Simulation summary

| formula | space group | functional | As quadrupolar coupling magnitude [MHz] | highest As NQR frequency [MHz] | Vzz at the Cl nucleus [×10²¹ V/m²] | (Vxx − Vyy)/Vzz at the Cl site | Cl quadrupolar coupling magnitude [MHz] | highest Cl NQR frequency [MHz] |
|---|---|---|---|---|---|---|---|---|
| TlCdAsCl6 | P312, #149 | r2SCAN+rVV10 | 1.95 | 0.974 | 11.1 | 0.98 | 21.8 | 12.6 |